HSE06 run on Li2WO4 (space group No. 122) finished: calculated bandgap = 6.64 eV [measured: Li2WO4 (R-3): optical gap 4.1 eV (direct-transition Tauc fit, Kubelka-Munk Tauc plot)]
r2SCAN+rVV10 run on NaIn5Se4S4 (space group F-43m) finished: density = 4.97 g/cm^3, formation energy with respect to competing phases = 82 meV/atom, cohesive energy E_c = 3.42 eV atom⁻¹
r²SCAN run on CrTaN2 (space group No. 194) finished: density = 11.05 g/cm^3, cohesive energy E_c = 6.33 eV atom⁻¹, density of states at the Fermi level = 0.061 per eV per atom
HSEsol run on NaAlS2 (space group No. 122) finished: mean atomic volume = 22.2 Å³ per atom
r²SCAN run on BaMg2F6 (space group No. 227) finished: clamped-ion permittivity ε_∞ computed with the r2SCAN functional = 2.13
r²SCAN run on Gd3ZrAs4 (space group No. 221) finished: ΔE_f = -1.60 eV atom⁻¹
PBE0 run on PbF2 (space group No. 129) finished: magnetization M = 0.00 μB/atom
PBE run on BaCu2GaS4 (space group No. 40) finished: density = 4.25 g/cm^3, formation energy with respect to competing phases = -1 meV/atom, cohesive energy E_c = 3.85 eV atom⁻¹, density of states at the Fermi level = 0.92 per eV per atom
r²SCAN run on Gd3Pt2AuBi3 (space group No. 156) finished: magnetization M = 0.78 μB/atom
r²SCAN run on BaFeCuH6 (space group F-43m) finished: density = 4.30 g/cm^3, formation energy with respect to competing phases = 278 meV/atom, cohesive energy E_c = 2.73 eV atom⁻¹, density of states at the Fermi level = 0.14 per eV per atom
r2SCAN+U run on Tl7Fe2F11 (space group Amm2) finished: ΔE_f = -2.07 eV atom⁻¹
r2SCAN+rVV10 run on Ag3FeCl6 (space group No. 162) finished: mean atomic volume = 21.2 Å³ per atom